Computed values

A (10-11) slab of RuRh (about 9 Å thick ({20-21} on the underlying hexagonal axes)) was studied in r2SCAN, where its density of electronic states g(E) within roughly 0.2 eV on either side of the Fermi level equals 1.327 states/eV per atom.
a WRh8(1 1 0) slab (space group I4/mmm) (11.4 Å film) was studied in LDA, where its density of electronic states g(E) within roughly 0.2 eV on either side of the Fermi level equals 1.218 states/eV per atom.
A (110) slab of ScPt2In (about 7 Å thick, with Sn for the outermost In) was studied in v2-sregTM (remark: doubtful), where its density of electronic states g(E) within roughly 0.2 eV on either side of the Fermi level equals 0.431 states/eV per atom.
a Sc3Pd2Cu(1 1 0) slab (space group P4/mmm) (9.2 Å film) was studied in HSE06 (remark: doubtful), where its density of electronic states g(E) within roughly 0.2 eV on either side of the Fermi level equals 0.504 states/eV per atom.
an Y3Ir(0 1 0) slab (space group Pnma) (9.2 Å film) was studied in HSE06, where its density of electronic states g(E) within roughly 0.2 eV on either side of the Fermi level equals 1.013 states/eV per atom.
Within PBEsol, a (110) slab of HfPtPb (about 11 Å thick, with Sn for the outermost Pb) is found to have a density of electronic states g(E) within roughly 0.2 eV on either side of the Fermi level of 0.545 states/eV per atom.
Within MGGAC, a CaGa2Al2(1 0 0) slab (space group P4/nmm) (6.4 Å film) is found to have a density of electronic states g(E) within roughly 0.2 eV on either side of the Fermi level of 0.354 states/eV per atom.
a Nb4CrSi3(1 0 1) slab (space group I4/mcm) (8.8 Å film) was studied in PBEsol, where its density of electronic states g(E) within roughly 0.2 eV on either side of the Fermi level equals 0.673 states/eV per atom.
A (100) slab of Sc3SiSe (about 15 Å thick (on the ordered crystal's own axes), with Fe for the outermost Sc) was studied in PBEsol, where its density of electronic states g(E) within roughly 0.2 eV on either side of the Fermi level equals 0.838 states/eV per atom, its degree of spin polarisation around E_F equals -8.35 % and its largest local spin magnetic moment μ_spin equals 1.528 μB.
Within HSE06, a TaWMo2(0 1 0) slab (space group Immm) (11.2 Å film) is found to have a density of electronic states g(E) within roughly 0.2 eV on either side of the Fermi level of 0.562 states/eV per atom.
Sc4Rh2CoPd (space group R-3m) was studied in HISS, where its density of electronic states g(E) within roughly 0.2 eV on either side of the Fermi level equals 0.480 states/eV per atom.
Within r2SCAN, a (0001) film of TaNi3 (about 13 Å thick, with Fe for the outermost Ni) is found to have a density of electronic states g(E) within roughly 0.2 eV on either side of the Fermi level of 0.749 states/eV per atom, a degree of spin polarisation around E_F of -46.63 % and a largest local spin magnetic moment μ_spin of 2.411 μB.
W4Ir5Zn (space group P4/mmm) was studied in r2SCAN+SOC, where its density of electronic states g(E) within roughly 0.2 eV on either side of the Fermi level equals 0.421 states/eV per atom.
Within r2SCAN, the (100) surface of Pt8Ge (space group I4/mmm) (12.4 Å film) is found to have a density of electronic states g(E) within roughly 0.2 eV on either side of the Fermi level of 0.961 states/eV per atom.
La2Ni (space group C2/m) was studied in PBEsol, where its density of electronic states g(E) within roughly 0.2 eV on either side of the Fermi level equals 1.204 states/eV per atom, its Voigt–Reuss–Hill shear modulus equals 15.13 GPa, its E_VRH equals 39.66 GPa, its Voigt-Reuss-Hill Poisson ratio ν_VRH equals 0.310, its longitudinal acoustic velocity (polycrystalline average) equals 2.766 km s⁻¹ and its polycrystalline transverse sound velocity equals 1.450 km s⁻¹.
The (001) surface of Zr2In (space group C2/m) (13.8 Å film) was studied in SOGGA, where its density of electronic states g(E) within roughly 0.2 eV on either side of the Fermi level equals 1.077 states/eV per atom.